DFT results

Task: estimate the DFT (r2SCAN) result for BeZn3SeTe3 [Amm2, no. 38].
Answer: calculated energy gap 1.63 eV

Task: estimate the DFT (LDA) result for Mn2IrRu2PtAl2 [P-4m2].
Answer: DOS near E_F (about ±0.2 eV) 0.674 states/eV per atom, DOS spin polarization near E_F 93.90 % and maximum spin magnetic moment on a single atom 3.196 Bohr magnetons

Task: estimate the hybrid DFT (HSE06) result for BeNaAgSiSe4 [I-4, no. 82] (I-4 site ordering, fraction of unlike pairs = 33%).
Answer: energy relative to the I-4 ordering with 100% unlike pairs 92.05 meV/atom

Q: What does DFT-PBEsol give for cesium rubidium oxide (CsRbO2) [C2/c, no. 15]?
A: The m_e* is 1.01 m₀.

Task: estimate the DFT (r2SCAN) result for Mg2STe [I-42d, no. 122].
Answer: m_e* 0.22 m₀

Task: estimate the DFT (r2SCAN) result for CuHg2GaS4 [I-42m].
Answer: calculated minimum direct band gap 0.261 eV

Q: What does hybrid DFT (HSE06) give for Ge [P43212] (+1% biaxial strain in the (001) plane, other dimensions held)?
A: The m_e* is 0.10 m₀.
In experiments on unstrained Ge (Fd-3m), the electron mass is 1.64 m_e (heavy electrons (larger of two masses)).

Q: What does HSE06+D3(BJ) give for C14H12F12I2N2 [P-1] (at 6 GPa)?
A: The calculated energy gap is 5.07 eV.

Task: estimate the revM06 result for C7H7NO2S4 [P2_1/c, no. 14].
Answer: calculated minimum direct band gap 3.917 eV

Task: estimate the DFT (r2SCAN) result for theta-Al2O3 [C2/m, no. 12] (+3.6% strain along [100], no Poisson relaxation).
Answer: harmonic average of the effective mass of holes over crystal directions 4.133 m₀ and uniaxial stress (+ tensile, − compressive) 10.11 GPa

Q: What does hybrid DFT (HSE06) give for sodium copper chloride (Na4CuCl5) [R3m, no. 160]?
A: The calculated minimum direct band gap is 3.116 eV.

Task: estimate the PBE0 result for CClF3 [Cmc2_1, no. 36] (at 4 GPa).
Answer: calculated minimum direct band gap 9.594 eV

Q: What does DFT (LDA) give for LiScSn2O6 [R3]?
A: The m_e* is 0.42 m₀.

Task: estimate the hybrid DFT (HSE06) result for La2GaAl2Pb intermetallic [P-6m2, no. 187] (keeping the La2GaAl2Ge lattice).
Answer: DOS near E_F (about ±0.2 eV) 0.334 states/eV per atom

Q: What does GW (G₀W₀@HSE06) give for SrGaSiH [P3m1, no. 156] (+2.4% (10-10) biaxial strain)?
A: The calculated energy gap is 1.06 eV.

Q: What does hybrid DFT (HSE06) give for PbCu3O2Se2 [Fmm2, no. 42]?
A: The formation energy per atom is -0.38 eV/atom.